Computed values

## Co2Pd5Ni5 (C2/m, #12)
HSE06 results
net moment: 0.85 μB/atom

## SiC (P-4m2, #115)
r2SCAN results
density of states within about 0.2 eV of the Fermi level: 0.240 states/eV per atom

## PbP (P-3m1, #164)
rev-vdW-DF2 results
volume: 24.5 Å³/atom

## MgHg2S3 (Cc, #9)
HSE06 results
calculated band gap: 1.64 eV